First-principles data

[DFT (r2SCAN)] TaNiIr2 (Cmcm): net spin moment = 0.16 Bohr magnetons per atom
[DFT (r2SCAN)] VCuSi2 (P4/nmm, No. 129): net spin moment = 0.00 Bohr magnetons per atom
[HSEsol] MgTe (Pm-3n, No. 223): net spin moment = 0.00 Bohr magnetons per atom
[DFT (r2SCAN)] YAu2Ge2 (I4/mmm, No. 139): net spin moment = 0.00 Bohr magnetons per atom
[DFT-PBE] ZrNiPb (F-43m, No. 216): net spin moment = 0.00 Bohr magnetons per atom
[DFT (r2SCAN)] K2ReCl4F2 (I4/mmm): net spin moment = 0.00 Bohr magnetons per atom
[r2SCAN+rVV10] TlLuSe2 (Fd-3m): net spin moment = 0.00 Bohr magnetons per atom
[DFT (r2SCAN)] Sc6Co2In (Immm, No. 71): net spin moment = 0.01 Bohr magnetons per atom
[r2SCAN+D4] BiCl3 (Pnma, No. 62): net spin moment = 0.00 Bohr magnetons per atom
[DFT-PBE] ZrPdAuZn (P4/nmm, No. 129): net spin moment = 0.00 Bohr magnetons per atom
[DFT-PBE] LaZr2Zn6 (P6/mmm, No. 191): net spin moment = 0.00 Bohr magnetons per atom
[DFT (r2SCAN)] ZrPtH (P4/nmm, No. 129): net spin moment = 0.00 Bohr magnetons per atom